| formula | symmetry | theory | result |
|---|---|---|---|
| MgMnAu4Al2 | R-3m | r2SCAN | Mn 3d orbital occupancy per atom 5.5; barycentre of the filled part of the Mn 3d band referenced to the Fermi energy -3.39 eV; Au 5d orbital occupancy per atom 9.7; barycentre of the filled part of the Au 5d band referenced to the Fermi energy -5.54 eV; Al 3p orbital occupancy per atom 2.8; barycentre of the filled part of the Al 3p band referenced to the Fermi energy -4.17 eV |
| La4Se7S | P1 | r2SCAN+rVV10 | La 5d orbital occupancy per atom 1.8; La 4f orbital occupancy per atom 0.2; mean energy of the filled lanthanum 4f states measured from the valence band edge -2.07 eV; Se 4p orbital occupancy per atom 4.4; mean energy of the filled selenium 4p states measured from the valence band edge -2.90 eV; S 3p orbital occupancy per atom 4.7 |